1. orthorhombic AlIr3Sc2 (Cmmm): phonons alone in r2SCAN, at 300 K electron MFP at 300 K from r²SCAN 150.9 nm
2. cubic C4HfTa3 (Pm-3m): phonons alone in r2SCAN, at 300 K electron MFP at 300 K from r²SCAN 4.5 nm
3. trigonal AgBa6Pd2 (P-31m): phonons alone in r2SCAN, at 300 K electron MFP at 300 K from r²SCAN 9.8 nm
4. hexagonal GeHf4N3 (P63/mmc): phonons alone in r2SCAN, at 300 K electron MFP at 300 K from r²SCAN 4.1 nm
5. tetragonal ErGe2Ni2 (I4/mmm): phonons alone in r2SCAN, at 300 K electron MFP at 300 K from r²SCAN 5.7 nm
6. orthorhombic Au4La3Si4 (Immm): phonons alone in r2SCAN, at 300 K electron MFP at 300 K from r²SCAN 6.1 nm
7. Ta6GaC4 (Cmcm): phonons alone in r2SCAN, at 300 K electron MFP at 300 K from r²SCAN 3.4 nm
8. rhombohedral Mg7Nd2 (R-3m): phonons alone in r2SCAN, at 300 K electron MFP at 300 K from r²SCAN 3.2 nm